- the reaction Al(C2H5)2(EtCp)* → Al(C2H5)(EtCp)* + C2H5* on Al-terminated NiAl(100): harmonic transition-state theory on rev-vdW-DF2 (remark: this method missed its lab check on barriers; an adsorbate's ring lies on the surface, and has nearly left its metal) 200 °C forward rate constant, log10(k/s⁻¹) 7.5, 300 °C forward rate constant, log10(k/s⁻¹) 8.5, 400 °C forward rate constant, log10(k/s⁻¹) 9.2, log10(k$_{rev}$/s⁻¹) at 300 °C, per site at unit coverages 4.5
- Al(CH$_3$)$_3$* → Al(CH$_3$)$_2$* + CH$_3$* over CoAl(110) terminated by Al and Co, PF$_3$ precoverage 3.3 nm⁻², periodic surface cell of 0.91 square nanometres: harmonic transition-state theory on rev-vdW-DF2 (remark: this method missed its lab check on clean surfaces' barriers; it may split as it lands; no saddle, as the path falls straight to the products; DFT didn't follow the whole path) 200 °C forward rate constant, log10(k/s⁻¹) 10.9, 300 °C forward rate constant, log10(k/s⁻¹) 11.3, 400 °C forward rate constant, log10(k/s⁻¹) 11.6